Computed values

| formula | space group | theory | remark | energy of mixing from AlAs and AlP in the F-43m structure [meV/atom] |
|---|---|---|---|---|
| tetragonal Al2AsP | P-4m2 | PBEsol | doubtful: it includes the strain energy of another functional's geometry | 6.427 |
| cubic Al4AsP3 | P-43m | PBE | doubtful: it includes the strain energy of another functional's geometry | 5.747 |